ωB97M-V//ωB97X-D3(BJ) gives the gas-phase abstraction Ru(dmpd)2 + OH → Ru(CH3C(CH2)CHC(CH2)CH2)(dmpd) + H2O (dmpd: 2,4-dimethylpentadienyl) (remark: this method missed its lab check on activation energies) an activation enthalpy at 298 K (from separated reactants, doublet path) of -23.6 kJ/mol. harmonic transition-state theory on optB88-vdW//rev-vdW-DF2 predicts that CH$_2$CO* → CH$_2$* + CO* on Mo(321) (remark: the same calculation in rev-vdW-DF2 missed its lab check on barriers) has a log10 of the forward rate constant in s⁻¹ (200 °C) of 5.3, a log10 of the forward rate constant in s⁻¹ (300 °C) of 6.7, a log10 of the forward rate constant in s⁻¹ (400 °C) of 7.8, a log10 of the backward rate constant in s⁻¹ (300 °C, per site at unit coverages) of 4.5 and a log10 of the reaction probability per collision from the gas (300 °C) of 0.0. r²SCAN + Boltzmann transport with a constant relaxation time gives SnAgLu (space group P$\bar{6}$2m) (at the r2SCAN equilibrium geometry) (remark: this method missed its lab check on Hall coefficients for a constant mean free path; so anisotropic that a polycrystal's value can lie far from the mean) an ordinary weak-field Hall coefficient at 295 K (negative if electron-like) (field along a) of -20.2 ×10⁻¹⁰ m³/C, an ordinary weak-field Hall coefficient at 295 K (negative if electron-like) (field along c) of 79.8 ×10⁻¹⁰ m³/C and an ordinary weak-field Hall coefficient at 295 K (negative if electron-like) (averaged over directions) of 13.2 ×10⁻¹⁰ m³/C. optB88-vdW//r²SCAN+rVV10 gives the reaction [C2H3O2]* + Ru(PhEt)(Et-chd) → [C2H3O2]Ru(PhEt)* + Et-chd (Ru(PhEt)(Et-chd) = (1-ethyl-1,4-cyclohexadiene)(ethylbenzene)ruthenium) at a full inhibitor layer of acetic acid (bound by AcOH → C2H3O2* + ½ H2; 7.6 per nm²) on bare ruthenium(0001) (A = 1.57 nm² per cell) (remark: not checked against measurements) a reaction energy (from the separated reactants to the separated products) of 1.89 eV. TASK gives oxygen vacancy near the a-Al$_2$O$_3$/a-In$_3$GaZn$_2$O$_8$ interface (site in the amorphous In$_3$GaZn$_2$O$_8$ film, 5.4 Å off interface 1, bonds to 3 indium and 1 zinc) (remark: one site in one model; the glass itself may hold the carrier; a nearby site is lower; a lower state of another sort isn't counted; not converged with the cell's size; a lower structure may be missing; the same calculation in HSE06 missed its lab check) a transition level above valence band of amorphous In3GaZn2O8 (+2/0) of 1.82 eV. ωB97M-V/SMD//B3LYP-D4 gives the third transition state in the aqueous cleavage of the Ge-O bond of Ge(OH)3-OGe(OH)3 (a cluster model of GeO2) by HCl (3 further explicit waters, etchant at 1 mol/L, its parts already together, associative path; at this point: Ge-O breaks) a Ge-O Wiberg bond order (bond to the leaving group) of 0.20, an intrinsic atomic orbital charge on the central Ge of 1.60 e and an intrinsic atomic orbital charge on the leaving O of -0.82 e. GGA-PBEsol gives an adsorbed Al monomer on Si(100)-(2×1) with one Cl at each end of every surface dimer (remark: the same calculation in r2SCAN+rVV10 missed its lab check on barriers; a lower site between the capping atoms may have been missed) a hopping diffusion barrier in the easiest direction of 0.638 eV. r²SCAN ΔSCF predicts that interstitial In in indium(III) phosphide (charge +3, atom: P with 5 In at 2.58 to 2.71 Å, 2.6 Å from the defect) (remark: such values missed their lab check, which had only other elements; one k-point can split like atoms by about 0.3 eV) has a core-level P 2p binding-energy shift (relative to the perfect crystal) of 1.01 eV, an initial-state part of the P 2p shift (relative to the perfect crystal) of 1.11 eV and a final-state (screening) part of the P 2p shift (relative to the perfect crystal) of -0.10 eV. HISS gives an N vacancy with added H near the interface of pseudomorphic Al0.25Ga0.75N on GaN(0001) (at a depth of 1.6 Å in GaN, measured from interface 1 between its Ga face (0001) and Al$_{0.25}$Ga$_{0.75}$N) (remark: one site in one model; a metastable level in HSE06; the passivant doesn't stay bonded at the defect; its depth differs with its charge; the same calculation in HSE06 missed its lab check) a transition level above valence band of GaN (+2/+1) of 3.01 eV. r²SCAN-D4//ωB97X-D3(BJ) predicts that the gas-phase dissociative electron attachment e⁻ + IrCp(C4H6) → Ir(C4H6) + Cp⁻ (ligand: butadiene) (remark: not checked against measurements) has a thermochemical threshold energy at 0 K of 3.53 eV. r²SCAN predicts that wurtzite AlN doped with 25% Sb on the cation sites (fully relaxed, single Al$_{36}$Sb$_{12}$N$_{48}$ SQS) (remark: not checked against measurements) has a lattice constant a of 3.257 Å and a lattice constant c of 5.177 Å. LAK on r²SCAN geometries gives a Ga atom (bonded to 4 O; 3.17 Å from the defect) at interstitial H (charge -1; as H on metal; nearest metals Zn at 1.6 Å, In at 1.8 Å, Zn at 3.0 Å, Ga at 3.2 Å and In at 3.3 Å) in amorphous InGaZnO$_4$ quenched at 270 K/ps (remark: such values missed their lab check; a learned potential made the glass; usually not the lowest form at this charge; includes a lasting rearrangement of the glass) a quadrupole coupling C_Q of ⁷¹Ga of -21.1 MHz. r²SCAN+rVV10 gives the Cl-covered Ir(111) surface at θ = 0.25 ML (remark: the slab's magnetism may be an artefact; the added element's arrangement is assumed) a work function of 5.0 eV. optB88-vdW//rev-vdW-DF2 predicts that AlClF2 adsorbed on Al-terminated Al3Ta(110) (remark: the same calculation in rev-vdW-DF2 missed its lab check on binding energies) has a harmonic free energy of adsorption at 10 Pa (200 °C) of -1.13 eV, a harmonic free energy of adsorption at 10 Pa (300 °C) of -0.87 eV and a harmonic free energy of adsorption at 10 Pa (400 °C) of -0.61 eV. B3LYP-D4/C-PCM predicts that the third transition state in the aqueous cleavage of the Si-H bond of Si-H on the dimer of a nine-atom cage cut from Si(100) and capped with H (a cluster model of silicon) by F⁻ (3 further explicit waters, etchant at 1 mol/L, associative path; at this point: Si-H breaks and H transfer) has a Si-H distance (bond to the leaving group) of 2.082 Å and a magnitude of the imaginary frequency of 789 cm-1. HSE06-D3(BJ)//r²SCAN+rVV10 predicts that the reaction [C2H3O2]* + Ru(chd)(CO)3 → [C2H3O2]Ru(chd)(CO)2* + CO (Ru(chd)(CO)3 = tricarbonyl(1,3-cyclohexadiene)ruthenium) at a full inhibitor layer of acetic acid (bound by AcOH + OH* → C2H3O2* + H2O; 0.7 per nm²) on methyl-functionalized amorphous SiO$_2$ (model of SiOCH) with 2.8 Si-CH$_3$/nm² and 1.4 OH/nm² (A = 1.45 nm² per cell) (remark: not checked against measurements; one patch of a glass that a learned potential made; the slab may have a lower form) has a reaction energy (from the separated reactants to the adsorbed products) of 0.90 eV and a reaction energy (from the separated reactants to the separated products) of 1.04 eV. PBEsol on HSE06 geometries gives a P-on-O substitution in m-hafnium dioxide (charge +2, spin 1/2, on the O site with 3 Hf at a mean 2.08 Å, about C1 symmetry, nucleus: O with 1 P at 1.69 Å and 3 Hf at 2.20 to 2.26 Å, 1.69 Å from the atom with the most spin) (remark: this charge is never the stable one) an isotropic ¹⁷O hyperfine coupling a of -12.5 MHz, an axial ¹⁷O hyperfine coupling b (A∥ = a + 2b) of -10.4 MHz, a quadrupole coupling eQVzz/h of ¹⁷O of -4.39 MHz and a net spin on the atom (in its Voronoi cell) of 0.066 electrons. HSE06 on r²SCAN+rVV10 geometries predicts that the polar Pca2₁ phase of Hf$_{0.5}$Zr$_{0.5}$O$_2$ with 9.38 cat.% Ni and compensating vacancies on 4.69% of O sites (zero stress, one Zr$_{15}$Hf$_{14}$Ni$_3$O$_{61}$ SQS supercell, best unconstrained minimum-energy path found for switching 32 f.u.) has a theoretical band gap (at the transition state) of 4.3 eV. PBEsol on rescaled r²SCAN geometries gives a freestanding [10$\bar{1}$0]-oriented nanowire, 0.46 nm in diameter, of tantalum mononitride (space group P$\bar{6}$m2) (Ta$_4$N$_4$ per period, 8 atoms in total) (remark: not checked against measurements; partly reconstructed from the ideal cut) an excess energy over the bulk crystal (0 K) of 1.779 eV/atom and an excess energy per nominal surface area (0 K) of 3.10 J/m². PBEsol ΔSCF on r²SCAN geometries gives an As antisite on the Al site in aluminum arsenide (charge +2, atom: Al with 4 As at 2.44 to 2.52 Å, 4.1 Å from the defect) (remark: such values missed their lab check, which had only other elements) a core-level Al 2p binding-energy shift (relative to the perfect crystal) of 0.61 eV. r²SCAN gives CaNiH3 (space group Pm-3m) (r2SCAN structure) a mean Fermi velocity of 7.44 ×10⁵ m/s. LAK + Boltzmann transport with a constant mean free path gives L12 Ru$_3$Nb (at the r2SCAN equilibrium geometry) (remark: the same calculation in r2SCAN missed its lab check) an ordinary weak-field Hall coefficient at 295 K (negative if electron-like) of 0.769 ×10⁻¹⁰ m³/C. r²SCAN predicts that a complex of a H interstitial defect and a vacant Al site in α-aluminium oxide (space group R$\bar{3}$c) (charge -2, atom: O with 1 H at 0.99 Å and 3 Al at 1.87 to 1.99 Å, 1.0 Å from the defect) has a Bader charge of O (ground state) of -1.57 e and a change in the Bader charge of O (from the perfect crystal) of 0.10 e. HSE predicts that interstitial O in amorphous Ga-Zn oxide (Ga:Zn = 5:1) (at a site where it rests at charge 0 as a peroxide ion, with O bonded to Ga at 1.89 Å, and O bonded to Ga at 1.93 Å, Ga at 1.96 Å, Fermi level at the conduction band minimum, against ½O2) (remark: a learned potential made the glass; not checked against measurements, and a related check on crystals missed; a single hole may be bound too weakly; one site in one model) has a formation energy (charge -1) of 0.21 eV. ωB97M-V//ωB97X-D3(BJ) predicts that the electron-impact fragmentation of IrF(CO)$_2$ gas into the anion IrF(CO)⁻ and the cation CO⁺ (remark: not checked against measurements) has a thermochemical threshold energy at 0 K of 13.52 eV. ωB97M-V/C-PCM//B3LYP-D4 gives the splitting of the silicon–hydrogen bond of Si(OSiH$_3$)$_3$–H (a cluster mimicking the native oxide film on silicon) by NH$_2$O⁻ in water (3 additional explicit water molecules, 1 M etchant, associative pathway, not the lowest path found) (remark: this method missed its lab check) a Gibbs energy barrier at 25 °C (largest rise from the reactants or any minimum reached first) of 62.8 kJ/mol. r²SCAN+rVV10 predicts that the reaction N-H* + PCl3 → N-PCl2* + HCl on amorphous Si3N4 with 4.3 NH2 and 4.3 NH per nm² (1.16 nm² cell) (remark: its edge-sharing tetrahedra may be unusually reactive; one patch of a glass that a learned potential made; the slab has a lower form) has a length of the new P-N bond in the product of 1.62 Å. r²SCAN-D4//ωB97X-D3(BJ) predicts that the gas-phase dissociation MoCl4(NCMe)2 → MoCl3(NCMe)2 + Cl (NCMe: acetonitrile) (remark: not checked against measurements) has a bond dissociation energy at 0 K of 3.08 eV. rev-vdW-DF2//r²SCAN+rVV10 gives the reaction O-H* + HfCl4 → O-HfCl3* + HCl on Cu$_2$O(100) surface bearing 5.6 bridging OH groups per nm², representing the native oxide of copper (A = 1.43 nm² per cell) (remark: r2SCAN+rVV10 missed its lab check on barriers) an activation barrier (from the adsorbed state) of 0.83 eV and a transition-state energy (relative to the separated reactants) of -0.52 eV. optB88-vdW//r²SCAN+rVV10 gives the reaction OH* + BuSH → SBu* + H2O (BuSH = butanethiol) on TiN(111), with a full layer of O in the places of the next N, and H on one O in three (0.93 nm² cell) (remark: not checked against measurements) a reaction energy (from the separated reactants to the separated products) of 0.26 eV. r²SCAN+rVV10 predicts that Pca2₁ Hf$_{0.5}$Zr$_{0.5}$O$_2$ with 12.5% Ce on the cation sites ((111) layer strained biaxially by +2%, random alloy modelled by a single Hf$_{14}$Zr$_{14}$Ce$_4$O$_{64}$ SQS, no domain walls, long axis as 1 and polarization direction as 3, fluorite taken as the nonpolar reference) (remark: not checked against measurements) has a piezoelectric constant e33 of -1.53 C/m², a piezoelectric constant e31 of -2.36 C/m², a piezoelectric constant e32 of -1.73 C/m², a piezoelectric constant e15 of -0.35 C/m² and a piezoelectric constant e24 of 0.65 C/m². HSE06 on r²SCAN+rVV10 geometries gives single-layer HfS$_2$ capped with an oppositely oriented SnS$_2$ monolayer in the AbC BaC arrangement (anion positions in capital letters, lowest plane first, strained to remove the lattice mismatch) (remark: not checked against measurements) a valence band maximum relative to the vacuum above (at Γ) of -7.082 eV, a share of the valence band maximum on layer 1 from the bottom of 99 %, a share of the valence band maximum on layer 2 from the bottom of 1 %, a conduction band minimum relative to the vacuum above (at M) of -5.056 eV, a share of the conduction band minimum on layer 1 from the bottom of 66 % and a share of the conduction band minimum on layer 2 from the bottom of 34 %.